DFT results

Crystal; Space group; Case; Functional; Remark; Workfunction [eV]
RhGe₄ (10-10) surface; P3₁21, No. 152; 8.9 Å thick film; DFT (r2SCAN); -; 4.55
Zr₂AlSi₂ (100) surface; Immm, No. 71; 5.8 Å thick film; BEEF-vdW; -; 4.43
WPt₄Cu₃ (100) surface; I4/mmm, No. 139; 7.8 Å thick film; BEEF-vdW; -; 5.29
Ca₂Pd₆Sb (100) surface; C2/m, No. 12; 4.7 Å thick film; DFT (PBEsol); -; 4.04
Cu2NiAsS4; I-42m; (100) surface, 7.8 Å film; DFT (PBEsol); -; 5.10
FeCo₃ (11-20) surface; R-3m, No. 166; 3.7 Å thick film; HISS; doubtful; 3.96
CaZn (110) surface; Pm-3m, No. 221; 20.4 Å thick film; rev-vdW-DF2; -; 3.23
YNi₄As₂ (001) surface; P4₂/mnm, No. 136; 7.5 Å thick film; hybrid DFT (HSE06); -; 4.36
Ni₂AuCuSn₄ (10-10) surface; P-3m1, No. 164; 3.5 Å thick film; hybrid DFT (HSE06); -; 4.43
RhPd4Ni4; -; (100) film, about 8 Å thick (on the ordered crystal's own axes), with Au for the outermost Ni; DFT (PBEsol); -; 5.20
Y₄Zn₃Al (10-10) surface; R-3m, No. 166; 7.2 Å thick film; DFT (PBEsol); -; 3.37
Mg₃CuAl₃Ge₂ (10-10) surface; P-62m, No. 189; 5.8 Å thick film; DFT (PBEsol); -; 4.20
MnCu₃Al₄ (110) surface; P4/mmm, No. 123; 10.3 Å thick film; hybrid DFT (HSE06); -; 4.45
FeCo₅ (10-10) surface; P-3m1, No. 164; 13.6 Å thick film; DFT (PBEsol); doubtful: the cells may differ in a second way, such as a distortion that only some of them made, so their differences needn't come from the stated change; 4.89
Ti₂Cu₃Si (10-10) surface; P6₃/mmc, No. 194; 12.6 Å thick film; HSEsol; -; 3.86
RuCoGaGe; F-43m; (110) surface, 6.2 Å film; hybrid DFT (HSE06); -; 4.75